First-principles data

With TASK on r2SCAN geometries, we obtain for C-doped InAlP2 (P-4m2, 3.12% of In sites substituted, 3.4×10²⁰ cm⁻³) (ordered alloy, periodic array of neutral dopants, at the undoped r2SCAN lattice, site symmetry m, no spin-orbit coupling) (remark: not checked against measurements; another form is close in energy, and other methods may prefer it) a calculated mean energy of the second-lowest majority-spin in-gap impurity band relative to the VBM of 2.18 eV, a calculated bottom of the second majority-spin impurity band from the bottom of the gap, above the valence-band edge of 1.93 eV, a calculated top of the second-lowest in-gap impurity band (majority spin) vs. VBM of 2.35 eV, a filling of the second-lowest spin-majority impurity band within the gap of 0.0 %, a fraction on the carbon atom of the second-lowest majority-spin impurity band in the gap of 15 % and a fraction of the second-lowest majority-spin in-gap impurity band localized on the neighbors of C of 32 %.

With HSE06 on r2SCAN geometries, we obtain for MgZnO2 (Pmc21) with Mo replacing 12.5% of the Zn atoms, i.e. 2.6×10²¹ Mo atoms per cm³ (ordered alloy, periodic array of neutral dopants, at the undoped r2SCAN lattice, site symmetry m, no spin-orbit coupling) (remark: not checked against measurements; the host is distorted throughout the cell; another form is close in energy, and other methods may prefer it; the valence band edge is ill-defined) a calculated mean energy of the second-lowest majority-spin in-gap impurity band relative to the VBM of 2.35 eV, a calculated bottom of the second majority-spin impurity band from the bottom of the gap, above the valence-band edge of 2.07 eV, a calculated top of the second-lowest in-gap impurity band (majority spin) vs. VBM of 2.47 eV, a filling of the second-lowest spin-majority impurity band within the gap of 100 %, a fraction on the molybdenum atom of the second-lowest majority-spin impurity band in the gap of 19 % and a fraction of the second-lowest majority-spin in-gap impurity band localized on the neighbors of Mo of 5 %.